First-principles data

crystal & system & functional & remark & eQV_zz/h at the ¹⁷O nucleus [MHz] & net spin within the atom's Voronoi cell [electrons] \\
\hline
wurtzite zinc(II) oxide & (Li_Zn + V_O) complex, charge 0, spin 1/2, about Cs symmetry, nucleus: O with 4 Zn at 1.94 to 1.99 Å, 1.94 Å from the atom with the most spin, mean of 2 alike, the lower in isotropic coupling's size of 2 such & r²SCAN on HSE06 geometries & this charge is never the stable one & -0.90 & 0.023 \\
monoclinic zirconium oxide & (Ga_Zr + Ge_Zr) complex, charge 0, spin 1/2, about C1 symmetry, nucleus: O with 1 Ge at 1.88 Å and 1 Zr at 2.37 Å, with the most spin & r²SCAN on HSE06 geometries & a lower, rearranged state exists & 9.25 & 0.561 \\